Calculated properties

DD-PBE0 on HSE06 geometries gives a germanium atom occupying a lanthanum lattice site complexed with a nitrogen atom occupying an oxygen lattice site (GeLa–NO) in A-type La2O3 (net charge +3, electron spin 1/2, host O site with 4 bonds to La averaging 2.39 Å, symmetry close to C1) a summed spin population Σρ(Ge) of 0.00 electrons, a summed spin population Σρ(La) of 0.01 electrons, a summed spin population Σρ(N) of 0.63 electrons and a summed spin population Σρ(O) of 0.35 electrons.
r²SCAN on HSE06 geometries gives Hf on Ge's site next to a vacancy of Ge in alpha-quartz GeO2 [P3121] (charge -1, spin 1/2, about C1 symmetry) a summed spin population Σρ(Ge) of 0.00 electrons, a summed spin population Σρ(Hf) of 0.00 electrons and a summed spin population Σρ(O) of 1.01 electrons.
DD-PBE0 on HSE06 geometries gives Ge on Y's site in cubic Y2O3 [Ia-3] (charge 0, spin 1/2, on the Y site with 6 O at a mean 2.28 Å, about C3 symmetry) (remark: this charge is never the stable one) a summed spin population Σρ(Ge) of 0.48 electrons, a summed spin population Σρ(O) of 0.49 electrons and a summed spin population Σρ(Y) of 0.03 electrons.
hybrid DFT (HSE06) predicts that interstitial Mn in zinc-blende SiGe [F-43m] (an ordered alloy, charge +2, spin 5/2, about Td symmetry) has a summed spin population Σρ(Ge) of 0.40 electrons, a summed spin population Σρ(Mn) of 4.27 electrons and a summed spin population Σρ(Si) of 0.33 electrons.
hybrid DFT (HSE06) predicts that a germanium atom occupying a silicon lattice site complexed with a magnesium atom occupying a silicon lattice site (GeSi–MgSi) in α-quartz SiO2 [#154] (charge state -1, total spin 1/2, approximate point group C1) (remark: HSE06, which gave the structure, may spread the hole too far) has a summed spin population Σρ(Ge) of -0.01 electrons, a summed spin population Σρ(Mg) of -0.01 electrons, a summed spin population Σρ(O) of 1.01 electrons and a summed spin population Σρ(Si) of 0.00 electrons.